First-principles data

We ran RPBE on an ordered alloy with Pb on 1 of 16 Si sites in Si (Fd-3m) (neutral Si15Pb cell of symmetry F-43m, in tension along [111], other stresses relaxed) and found that its tensile stress (true) at 1% extension is 1.52 GPa, its tensile stress (true) at 2.5% extension is 3.73 GPa, its tensile stress (true) at 5% extension is 7.13 GPa, its tensile stress (true) at 7.5% extension is 10.1 GPa, its tensile stress (true) at 10% extension is 12.5 GPa and its tensile stress (true) at 12.5% extension is 14.2 GPa.

We ran r2SCAN+rVV10//rev-vdW-DF2 on the elementary step MoF6* → MoF5* + F* on NH-covered Mo(110) with 5.3 preadsorbed NH per nm² (A = 1.12 nm²) (remark: the same calculation in rev-vdW-DF2 missed its lab check on clean surfaces' barriers; the layer rearranges into a higher form than its reference, and a lower one may exist; DFT didn't follow the whole path; the saddle is mainly another motion than the bond's breaking) and found that its forward activation barrier from the adsorbed reactant is 0.00 eV.

We ran transition-state theory on optB88-vdW//r2SCAN+rVV10 on pentanenitrile adsorbed on amorphous SiO2 with 4.1 OH per nm² (1.45 nm² cell) (remark: not checked against measurements; one patch of a glass that a learned potential made; the slab has a lower form) and found that its molecular desorption activation energy from the local Arrhenius slope at 250 °C is 1.35 eV, its log10 of the rate constant for non-dissociative desorption in s⁻¹ at 150 °C is 2.1, its log10 of the rate constant for non-dissociative desorption in s⁻¹ at 250 °C is 5.2, its log10 of the rate constant for non-dissociative desorption in s⁻¹ at 350 °C is 7.3 and its log10 of the rate constant for non-dissociative desorption in s⁻¹ at 450 °C is 8.7.

We ran optB88-vdW//r2SCAN+rVV10 on the reaction Hf(NMe2)4 → C8H23HfN4* + H* (by C-H scission; Hf(NMe2)4 = tetrakis(dimethylamido)hafnium) at a full inhibitor layer of butanethiol (bound by BuSH → C4H9S* + ½ H2; 5.6 per nm²), less one molecule per cell, on bare copper(110) (supercell area of 1.08 nm²) (remark: not checked against measurements; the inhibitors move aside, over an unknown barrier) and found that its transition-state energy relative to the separated reactants is 1.05 eV and its surface reaction barrier starting from the adsorbed state is 2.07 eV.

When a Ga atom (bonded to 6 O at 1.87 to 2.12 Å; 2.5 Å into the β-Ga2O3 from the interface) in a stack of amorphous SiO2 on β-Ga2O3(-201) is calculated with r2SCAN ΔSCF on HSE06 geometries (remark: atoms' shifts narrowly missed their lab check; one small model of the interface), the Ga 2p BE shift vs. the mean BE inside β-Ga2O3 is -0.16 eV.

When the aqueous cleavage of the Si-Si bond of Si(OH)-Si under the dimer of a nine-atom cage cut from Si(100) and capped with H (a cluster model of silicon) by water (pure water, 3 explicit water molecules added, associative alternative to the lowest pathway identified) is calculated with PBE0-D3(BJ)/SMD//B3LYP-D4 (remark: this method missed its lab check), the largest free energy barrier at 25 °C measured from the reactants or any preceding minimum is 88.9 kJ mol⁻¹.

When the vacancy–O complex (V_Si–O_C) in 4H-silicon carbide (hk pair with h on the C sublattice and k on the Si sublattice, net magnetic moment 1 μB when the charge is +1 and 2 μB when it is 0) is calculated with hybrid DFT (HSE06) (remark: may be a broken-symmetry spin state; such values missed their lab check), the relaxation energy in charge state +1, from the equilibrium geometry of charge state 0 is 0.27 eV, the Huang–Rhys factor on the q = +1 potential energy surface, starting from the q = 0 structure is 3.9, the effective vibrational quantum ħΩ at charge +1 along the generalized coordinate Q between charge states +1 and 0 is 56 meV, the relaxation energy in charge state 0, from the equilibrium geometry of charge state +1 is 0.26 eV, the Huang–Rhys factor on the q = 0 potential energy surface, starting from the q = +1 structure is 3.9 and the effective vibrational quantum ħΩ at charge 0 along the generalized coordinate Q between charge states +1 and 0 is 55 meV.

We ran HSE06 ΔSCF on r2SCAN+rVV10 geometries on a C atom (in C3H8AlO2; bonded to 3 H and C; one of 2 alike) of the adsorbed product of the step O-AlMe(OiPr)* + H2O → O-Al(OH)(OiPr)* + CH4 (earlier: AlMe2(OiPr) monomer binds at O-H and loses Me as CH4) on OH-terminated amorphous InGaZnO4 (6.9 OH nm⁻²) (adsorption density 0.86 nm⁻²) (remark: its lab check passed, but had no case like this; one small patch, and a learned potential made the glass; the surface is metastable, as it has a lower form; the product may have lower forms) and found that its carbon 1s ionisation energy referred to the adsorbate-free surface's vacuum level after calibration against a single measured line is 289.81 eV.

We ran LAK on r2SCAN geometries on an O vacancy (charge +1) in amorphous In-Ga-Zn-O (In:Ga:Zn = 2:1:2) (remark: not checked against measurements; a learned potential made the glass; such forms are almost never the stable ones; some sites may ionize in a larger cell; some sites aren't minima in HSE06) and found that its standard deviation of the full EPR spectrum due to In, Ga and H hyperfine coupling, averaged over 24 sites is 139.4 mT, its σ of the entire EPR pattern (In, Ga and H hfs), min of 24 sites is 17.5 mT, its maximum standard deviation of the full EPR spectrum due to In, Ga and H hyperfine coupling among 24 sites is 492.8 mT and its 1σ spread of ΔB_rms for the full ESR pattern from In, Ga and H hyperfine splittings (24 sites) is 140.6 mT.

When an O atom (bonded to 3 Hf at 2.00 to 2.11 Å; 3.8 Å from the defect's centre; 4.4 Å into the amorphous HfO2 from the interface) at an O dangling bond (backed by three Hf) (charge -1; 2.0 Å into the amorphous HfO2 from the interface) in a stack of a-HfO2/1L-WS2 heterostructure is calculated with HSE06 on HSE06+D3(BJ) geometries (remark: one small model of the interface), the q_O (IAO, ground state) is -0.72 e.

We ran ωB97M-V//r2SCAN+rVV10 on the ligand transfer F* + AlCl(CH3)2 → CH3* + AlFCl(CH3), which hands CH3 to a top Al atom (originally bonded to 6 F) on α-AlF3(01-12) at the hexacoordinated surface site (cell area 1.92 nm²) (remark: r2SCAN+rVV10 missed its lab check on barriers; a higher saddle may lie on the way; a lower path may exist; the barrier may be largely the molecule's release from another site; the saddle may be that of another motion) and found that its E(TS) − E(adsorbed state) is 1.42 eV, its transition-state energy relative to the separated reactants is -0.75 eV, its energy barrier of the back reaction from the adsorbed products is 1.93 eV and its overall activation energy with desorption included, taken as the largest climb from any state to a later one is 2.79 eV.

We ran DFT (r2SCAN) on an O atom (bonded to 4 In; 2.66 Å from the defect) at an O vacancy (charge +2; the missing O was bonded to 3 In; nearest metals In at 2.2 Å, In at 2.3 Å, In at 2.3 Å, In at 3.6 Å and In at 3.6 Å) in a-InGaO (In:Ga = 3:1) (remark: such values missed their lab check; a learned potential made the glass; the sign means little, as η is near 1) and found that its ¹⁷O quadrupole coupling constant (C_Q) is 2.70 MHz and its asymmetry parameter η of the electric field gradient tensor is 0.95.

When the reaction MoCl4* + Si* → MoCl3* + SiCl* on Si-terminated tetragonal MoSi2(112) is calculated with r2SCAN+rVV10//rev-vdW-DF2 (remark: this method puts whole depositions too far uphill; the surface itself rearranges), the reaction energy relative to isolated adsorbed species, without coadsorbate interactions is -1.62 eV.

We ran optB86b-vdW on a bilayer of α-In2Se3-type Ga2Se3 (fourfold side down) on α-In2Se3-type Ga2Se3 (fourfold side up) in AcBbA CbBaC stacking (sites lettered from the bottom, anions in capitals) (remark: not checked against measurements; sensitive to the choice of valence shells) and found that its energy relative to AcBbA BaAcB stacking is -6.19 meV per unit cell and its vdW gap d_vdW (atomic plane to atomic plane) is 3.173 Å.

When half-Heusler MgCuSn (r2SCAN-relaxed structure) is calculated with r2SCAN + SOC + Boltzmann transport with a constant relaxation time (remark: the same calculation in r2SCAN missed its lab check on Hall coefficients for a constant mean free path), the ordinary RH (295 K, B → 0) is 1.73 ×10⁻¹⁰ m³/C.

When the aqueous cleavage of the Si-O bond of Si(OSiH3)(OH)F-OSiH3 (a cluster model of SiO2) by H3PO4 (3 further explicit waters, etchant at 1 mol/L, associative path) is calculated with PBE0-D3(BJ)/SMD//B3LYP-D4 (remark: this method missed its lab check; in ωB97M-V/SMD it lies below a neighboring minimum, so is no barrier from that side), the relative Gibbs energy of TS1 (Si-O formation, 25 °C, separated reactants taken as zero) is 33.6 kJ mol⁻¹.

We ran DFT (PBEsol) on Ca-substituted polar orthorhombic HfO2 with Ca on 3.12% of cation sites and 1.56% of the O sites vacant to compensate it ((001) layer under equibiaxial strain of 0%, one Hf31CaO63 special quasi-random cell, domain-wall-free switching through Pbcm with oxygen displaced across the cation layers) (remark: not checked against measurements) and found that its barrier height for polarization switching is 169.5 meV per formula unit, its energy of the switched state referenced to the as-built state, dopants staying on the same sites is -0.1 meV per formula unit and its Ps = ΔP/2 along the c axis is 66.3 μC cm⁻².

When Sr-substituted polar orthorhombic HfO2 with Sr on 3.12% of cation sites and 1.56% of the O sites vacant to compensate it ((111) layer under equibiaxial strain of -2%, one Hf31SrO63 special quasi-random cell, domain-wall-free switching through Pbcm with oxygen displaced across the cation layers) is calculated with r2SCAN+rVV10 (remark: this method missed its lab check; real films switch at far lower fields), the intrinsic switching field from the maximum slope of the energy path, forward is 18.3 MV/cm and the backward-switching intrinsic Ec, from the steepest gradient of the energy–polarization path is 20.9 MV/cm.

We ran PBEsol on r2SCAN+rVV10 geometries on a polar o-phase (Pca21) Hf0.5Zr0.5O2 (111) film with 5 layers of metal ions and vacuum on both sides (peroxo species formed by adding 4 O to each surface of a 45 Å² cell, c-axis polarization, Hf and Zr occupying alternate cation planes) (remark: not checked against measurements) and found that its parent-crystal ΔE vs. bulk monoclinic (P21/c) is 55.2 meV per cation and its vacuum level (VL) offset of the +P face with respect to the −P face is -1.03 eV.

When the gas-phase addition MoOF4 + BCl3 → Mo(BCl2O)ClF4 is calculated with PW6B95-D3(BJ)//ωB97X-D3(BJ) (remark: not checked against measurements), the H(TS) − ΣH(isolated starting reactants) at 298 K for step 1 of 2 on the singlet path is 62.6 kJ mol⁻¹.

When a surface Zr atom (bonded to 6 O, and to N of the adsorbate; 1.5 Å below the adsorbate-free surface's top heavy atom; one of 2 alike) beside the adsorbed product of the step O-Zr(C5H5)(NMe2)2* + O3 → O-Zr(NMe2)2(C5H5O3)* (earlier: ZrCp(NMe2)3 binds at O-H and loses NMe2 as HNMe2) on ZrO2(-111) (monoclinic, hydroxylated, bridging OH at 4.5 nm⁻²) (adsorption density 0.75 nm⁻²) is calculated with PBEsol ΔSCF on r2SCAN+rVV10 geometries (remark: its lab check passed, but had no case like this; the product may have lower forms; less sure for a transition metal in a compound), the Zr 3d5/2 CLS relative to the substrate component is -0.10 eV.

We ran r2SCAN + T-matrix and Boltzmann transport on a Zn substitutional on Al (Zn_Al) in wurtzite aluminum nitride (charge -1, defect conc. 1E20 cm-3, w/o free-carrier scattering) (remark: this method missed its lab check on dopants that give free carriers; the defect's scattering is probably a little low) and found that its phonon thermal conductivity normal to the c-axis at 300 K is 168 W m⁻¹ K⁻¹ and its κph(300 K) along c is 163 W m⁻¹ K⁻¹.

When the gas-phase reaction MoI4 + H2 → MoHI3 + HI is calculated with transition-state theory on CCSD(T)//PBE0-D3(BJ) (remark: not checked against measurements; oxidative addition wasn't searched), the log10 of the reaction frequency per molecule (s⁻¹) in 100 Pa of co-reactant at 200 °C is -9.0, the log10 of the reaction frequency per molecule (s⁻¹) in 100 Pa of co-reactant at 300 °C is -6.5 and the log10 of the reaction frequency per molecule (s⁻¹) in 100 Pa of co-reactant at 400 °C is -4.8.

We ran DD-RSH-CAM on P on Ta's site in Ta3N5 (Cmcm) (on the 8f site with 6 N neighbours at a mean 2.09 Å) and found that its charge-state transition level (4+/3+) referenced to the VBM is 1.03 eV and its charge-state transition level (4+/3+) under the CBM is 1.27 eV.

We ran r2SCAN+rVV10 on hexafluorobutadiene adsorbed on bare Co(0001) (molecular adsorption, coverage 1.19 nm⁻²) and found that its length of the shortest adsorbate-to-surface C-Co bond is 1.91 Å, its largest change in d(C–C) from the free to the adsorbed molecule is 0.138 Å and its largest change in C-F bond length on adsorption is 0.072 Å.

We ran DFT (r2SCAN) on the H–vacancy complex (H_i–V_O) in monoclinic hafnia (P21/c, monoclinic) (ground-state configuration in each charge state) (remark: the supercell may bias an open shell's anisotropy; not checked against measurements) and found that its lowest principal value of the elastic dipole tensor for q = -2, EF = E_VBM (positive = expansive) is -3.8 eV, its P2 (principal elastic dipole components ordered P1 ≤ P2 ≤ P3, positive = expansive), q = -2, EF = E_VBM is 1.2 eV and its highest principal component of the elastic dipole tensor, P_max (charge state -2, Fermi level at the valence band maximum, positive for expansion of the host) is 12.5 eV.

When a Re substitutional on Sc (Re_Sc) in monoclinic ScAl7N8 (Cm, monoclinic) (chemically ordered alloy) is calculated with DFT (r2SCAN), the Q_Bader(Re), q = +4 is 2.40 e, the Q_Bader(Re), q = +3 is 2.19 e, the Q_Bader(Re), q = +2 is 1.96 e, the Q_Bader(Re), q = +1 is 1.63 e, the Q_Bader(Re), q = 0 is 1.24 e and the Q_Bader(Re), q = -2 is 0.20 e.

We ran hybrid DFT (HSE06) on a W substitutional on Ti (W_Ti) in rutile titanium dioxide (charge +1, spin 1/2, about D2h symmetry, nucleus: Ti with 6 O at 1.94 to 2.00 Å, 3.6 Å from the atom with the most spin, mean of 4 alike) (remark: not checked against measurements) and found that its CQ(⁴⁷Ti) is -17.6 MHz and its ηQ is 0.21.

When Ti-doped m-HfO2 (P21/c), 37.5 cat% Ti (zero external stress, random alloy modelled by one Hf20Ti12O64 SQS) is calculated with DFT (PBEsol) (remark: not checked against measurements), the ⟨ε∞⟩ is 5.82.

When the gas-phase reaction GaCl2(OiPr) → GaCl2(OH) + propene is calculated with ωB97M(2)//PBE0-D3(BJ) (remark: not checked against measurements), the heat of reaction at 298 K (ΔH, negative if exothermic) is 63.8 kJ mol⁻¹.

We ran r2SCAN+rVV10//rev-vdW-DF2 on the reaction chd* → cyclo[CH2CHCHCHCHCH]* + H* on N/Ti-terminated TiN(100) (chd: 1,3-cyclohexadiene) (remark: the same calculation in rev-vdW-DF2 missed its lab check) and found that its forward activation barrier from the adsorbed reactant is 1.03 eV and its apparent activation energy relative to the gas-phase reactant is 0.05 eV.

We ran DFT (r2SCAN) on Ca-substituted polar orthorhombic Hf0.5Zr0.5O2 with Ca on 6.25% of cation sites and 3.12% of the O sites vacant to compensate it ((111) film with εxx = εyy = +2% in the film plane, one quasirandom Hf15Zr15Ca2O62 supercell, monodomain, index 1 for the long axis, index 3 for the polarization direction relative to fluorite) (remark: not checked against measurements) and found that its piezoelectric constant e33 is -0.85 C/m², its piezoelectric constant e31 is -1.80 C/m², its piezoelectric constant e32 is -1.77 C/m², its piezoelectric constant e15 is -0.23 C/m² and its piezoelectric constant e24 is 0.72 C/m².